crystal & case & method & remark & Zr 3d5/2 binding energy (referenced to the vacuum level of the adsorbate-free surface, calibrated to one measured line) [eV] \\
\hline
bare monoclinic ZrO2(-111) & surface Zr atom (bonded to 6 O, and to Cl of the adsorbate; 1.4 Å below the adsorbate-free surface's top heavy atom; one of 4 alike) beside the adsorbed product of the step HfCl3* → HfCl2* + Cl* (earlier: HfCl4 dissociates at its bond to Cl), coverage 0.75 per nm² & HSE06 ΔSCF on r2SCAN+rVV10 geometries & its lab check passed, but had no case like this; its calibration, in a metal, may not carry over; the product may have lower forms; less sure for a transition metal in a compound & 186.97 \\